{"compound": "one Cu atom on free-standing pristine monolayer 1H-MoS2, at 6% biaxial tension", "method": "HSE06+rVV10 on r2SCAN+rVV10 geometries", "remark": "the same calculation in r2SCAN+rVV10 missed its lab check", "Eb at the lowest-energy site, relative to the free atom (positive = bound) [eV]": 2.37, "penetration transition-state energy vs. free atom [eV]": -0.32}
{"compound": "one Ru atom on a free-standing h-BN monolayer with a four-atom vacancy (one B atom plus its three nearest neighbors removed)", "method": "HSE06+rVV10 on r2SCAN+rVV10 geometries", "remark": "the same calculation in r2SCAN+rVV10 missed its lab check", "Eb at the lowest-energy site, relative to the free atom (positive = bound) [eV]": 4.04, "energy relative to an adatom on the pristine sheet at its deepest site [eV]": -3.24}
{"compound": "one K atom on substrate-free monolayer 1H-MoSe2 with an isolated O_Se point defect in the top Se sublayer", "method": "r2SCAN+rVV10", "remark": "this method missed its lab check", "Eb at the lowest-energy site, relative to the free atom (positive = bound) [eV]": 2.23, "penetration transition-state energy vs. free atom [eV]": 5.42, "energy at the most stable site relative to bulk K [eV]": -1.31, "energy change on moving one K atom from the bulk to the transition state for crossing the sheet [eV]": 6.34, "energy relative to an adatom on the pristine sheet at its deepest site [eV]": -0.62, "energy of the penetration transition state referenced to the adatom on the pristine sheet [eV]": 7.03}
{"compound": "tetragonal CuAl2", "space_group": "I4/mcm", "system": "substitutional-interstitial Ti-C pair (Ti on the Al site), θ phase structure, 96-site supercell, 2.01 Å apart, sharing 2 host neighbours, C beside 2 Al and 2 Cu", "method": "RPBE on rescaled r2SCAN geometries", "remark": "not checked against measurements; the interaction reaches far, so further shells and periodic images may matter", "pair binding energy (positive when binding is favorable) [eV]": 0.115}
{"compound": "cubic Cu", "space_group": "Fm-3m", "system": "Ag-F complex formed by replacing two Cu atoms with one Ag and one F, cell with 108 lattice sites, actual separation 4.14 Å, nominal site separation 4.37 Å, 2 mutual host neighbours", "method": "RPBE on rescaled r2SCAN geometries", "remark": "the same calculation in r2SCAN missed its lab check on indium's pairs in Cu and Ag", "pair binding energy (positive when binding is favorable) [eV]": -0.002}
{"compound": "one K atom on free-standing monolayer 1T-ZrS2 with one S vacancy in the upper face", "method": "rev-vdW-DF2 on r2SCAN+rVV10 geometries", "remark": "the same calculation in r2SCAN+rVV10 missed its lab check", "Eb at the lowest-energy site, relative to the free atom (positive = bound) [eV]": 2.68, "penetration transition-state energy vs. free atom [eV]": 1.18, "energy relative to an adatom on the pristine sheet at its deepest site [eV]": 0.15, "energy of the penetration transition state referenced to the adatom on the pristine sheet [eV]": 4.01}
{"compound": "isolated Ti atom on free-standing monolayer 1H-MoS2 stretched biaxially by 6%, with two closest-spaced S vacancies on opposite faces", "method": "r2SCAN+rVV10", "remark": "this method missed its lab check", "Eb at the lowest-energy site, relative to the free atom (positive = bound) [eV]": 5.82, "energy at the most stable site relative to bulk Ti [eV]": -0.95, "energy relative to an adatom on the pristine sheet at its deepest site [eV]": -2.39}
{"compound": "cubic Al", "space_group": "Fm-3m", "system": "substitutional-interstitial Si-N pair (Si on the Al site), 108-site supercell, pair separation 3.34 Å, 2 common host neighbors, N coordinated by 4 Al", "method": "RPBE on rescaled r2SCAN geometries", "remark": "not checked against measurements; takes r2SCAN's k-mesh correction, which is too large for this functional", "pair binding energy (positive when binding is favorable) [eV]": 0.041}